Simulation summary

With PBE+D3(BJ), we obtain for a sheet of Sb2Te3 (space group R-3m) (1 layer) an electron affinity of 4.13 eV.
Calculations on a thin (110)-oriented layer of HfCoSi (around 8 Å in thickness, indices relative to the ordered structure's axes, outermost Co exchanged for Fe) with PBE yield an E_vac − E_F of 3.78 eV.
With PBE, we obtain for trigonal TiPdGe (space group P31m, No. 157) a density of states N(E) averaged over approximately E_F ± 0.4 eV of 0.628 states/eV per atom.
Calculations on a neutral carbon-site vacancy (next to 6 Ta) in trigonal HfTa₂C₃ (space group P3̄m1, No. 164) (24 atoms per supercell) with PBEsol yield a mean outward NN displacement Δr around the defect of 0.048 Å and a maximum host-atom displacement Δr_max of 0.049 Å.
With r2SCAN, we obtain for alpha-As a density of states N(E) averaged over approximately E_F ± 0.4 eV of 0.112 states/eV per atom.
Calculations on the (112̄0) facet of rhombohedral ZrC (space group R3m, No. 160) (6.6 Å thick film) with PBE yield a surface energy of 2.08 J m-2. Experimentally, ZrC (Fm-3m) has a mean surface energy of 0.9 J/m².
Calculations on Zn substituting for Ga (next to 4 S) in AgGaSeS (space group P-4) (1 in 8) with LDA (remark: doubtful: it includes the strain energy of another functional's geometry) yield a ΔE_sub of 0.73 eV.
With MACE-MPA-0 (machine-learned potential), we obtain for trigonal V₂NbB₃ (space group P3̄m1, No. 164) an average volume per atom of 10.7 A^3/atom.
With r2SCAN, we obtain for the (112̄0) facet of hexagonal VNbC₂ (space group P6̄m2, No. 187) (7.3 Å thick film) a surface energy of 2.48 J m-2.
With PBE, we obtain for antimony replacing sulfur in a sheet of HfS₂ (12.5% Sb-doped) a thickness t measured between outermost atomic centres of 3.532 Å, a ⟨d_NN⟩ (dopant site, 3-fold coordination) of 2.983 Å and a relative change in area per atom of -0.797 %.
With HSEsol, we obtain for a two-dimensional crystal of monoclinic CaCdBr₄ (space group C2/m, No. 12) (1 layer thick) an electron affinity of 3.72 eV.
With vdW-DF-cx, we obtain for carbon replacing nitrogen (site 1 of 4) in rhombohedral Ti₆NbN₇ (space group R3̄m, No. 166) (4.76% C-doped) a density of states N(E) averaged over approximately E_F ± 0.4 eV of 0.420 states/eV per atom.
Calculations on the (010) facet of orthorhombic PtPdGe₂ (space group Pmc2₁, No. 26) (18.5 Å thick film) with PBEsol yield an average nearest-neighbor distance of 2.470 Å, a distance between the top and bottom atomic planes of the slab of 17.12 Å and a closest atom–atom distance of 2.431 Å.
Calculations on selenium replacing nitrogen (site 8 of 8) in monoclinic ordered Ge₀.₅Si₂.₅N₄ (space group Pm, No. 6) (1 out of 16) with LDA (remark: doubtful: it includes the strain energy of another functional's geometry) yield a ΔE_sub of 7.39 eV.
Calculations on monoclinic Y₂TaNbO₈ (space group C2, No. 5) with HSE06@PBE yield a calculated largest E_g near the Fermi energy of 5.645 eV and a calculated highest occupied to lowest unoccupied eigenvalue gap of 5.645 eV.
With r2SCAN+rVV10, we obtain for a two-dimensional crystal of tetragonal GeO (space group P4/nmm, No. 129) (thickness of 2 layers) an effective mass of electrons of 0.37 m_e.
With PBEsol, we obtain for phosphorus replacing carbon (next to 6 Mo) in trigonal NbMo₃C₂N₂ (space group P3m1, No. 156) (1 out of 8) (remark: doubtful: it includes the strain energy of another functional's geometry) a ΔE_sub of 0.41 eV.
With PBE, we obtain for Hg substituting for In in corundum-type In2O3 (space group R-3c) (1 in 12) a net magnetic moment of the simulation cell (spin only) of 1 μB and a highest spin magnetic moment among all atomic sites of 0.130 μB.
Calculations on neutral molybdenum on the tungsten site in cubic ordered Mo₀.₈₇₅W₀.₁₂₅ (space group Im3̄m, No. 229) (32 atoms per supercell) with PBE yield a density of states N(E) averaged over approximately E_F ± 0.4 eV of 0.648 states/eV per atom.
Calculations on silicon replacing antimony in tetragonal Cu₃SbSe₄ (space group I4̄2m, No. 121) (1 out of 4) with r2SCAN yield a density of states N(E) averaged over approximately E_F ± 0.4 eV of 0.346 states/eV per atom.
With PBEsol, we obtain for orthorhombic ordered Hf₀.₂₅Ti₀.₇₅O₂ (space group C222, No. 21) an effective mass of electrons of 0.66 m_e.
With PBEsol, we obtain for O substituting for N (site 2 of 2) in beta-Si3N4 (space group P63/m) (1 in 16) (remark: doubtful) a net magnetic moment of the simulation cell (spin only) of 0.100 μB and a highest spin magnetic moment among all atomic sites of 0.009 μB.
With HSE06, we obtain for indium replacing germanium (site 3 of 4) in monoclinic Ge₂SiN₄ (space group Pm, No. 6) (1 out of 12) a calculated largest E_g near the Fermi energy of 3.089 eV, a calculated highest occupied to lowest unoccupied eigenvalue gap of 0.259 eV, a net magnetic moment of the simulation cell (spin only) of 1 μB and a highest spin magnetic moment among all atomic sites of 0.380 μB.
Calculations on a neutral aluminum-site vacancy (site 2 of 2) in trigonal ordered Al₀.₅Ga₀.₅N (space group P3m1, No. 156) (32 atoms per supercell) with PW91 yield a net magnetic moment of the simulation cell (spin only) of 3 μB and a highest spin magnetic moment among all atomic sites of 0.246 μB.
Calculations on the (101̄0) facet of wurtzite AlP (6.7 Å thick film) with PBEsol yield a VBM depth below vacuum of 5.76 eV.
Calculations on monoclinic SnGe₃Si₂N₈ (space group Pm, No. 6) with HSE03 yield a calculated largest E_g near the Fermi energy of 3.450 eV and a calculated highest occupied to lowest unoccupied eigenvalue gap of 3.450 eV.
Calculations on tin replacing arsenic (6-fold site) in monoclinic As₂S₃ (space group C2/m, No. 12) (1 out of 12) with PBE+D3(BJ) (remark: doubtful: the moment doesn't fit the electron count, so bands are partly filled on this k-mesh) yield a net magnetic moment of the simulation cell (spin only) of 0.667 μB and a highest spin magnetic moment among all atomic sites of 0.102 μB.
With rev-vdW-DF2, we obtain for a two-dimensional crystal of monoclinic TiPt₂S₂Se₄ (space group Cm, No. 8) (1 layer thick) (remark: doubtful) a VBM depth below vacuum of 5.62 eV.
Calculations on the (112̄0) facet of rhombohedral VWCN (space group R3m, No. 160) (7.5 Å thick film) with PBEsol yield a surface energy of 2.53 J m-2.
With WC, we obtain for the (100) surface of NaZnSb (space group P4/nmm) (6.6 Å film) a surface energy of 0.53 J m-2.
Calculations on WCr2Si6 (space group C222) with MACE-MPA-0 (machine-learned potential) yield a G_VRH of 153.4 GPa, an E_Hill of 376.2 GPa, a polycrystalline Poisson's ratio ν (Hill average) of 0.226, a polycrystalline longitudinal sound velocity of 8.039 km s⁻¹, a polycrystalline transverse sound velocity of 4.785 km s⁻¹ and a Debye temperature from elastic constants of 678.5 K.
With PBE, we obtain for the (110) facet of tetragonal NiCuAl₂ (space group P4/mmm, No. 123) (10.4 Å thick film) an E_vac − E_F of 4.67 eV.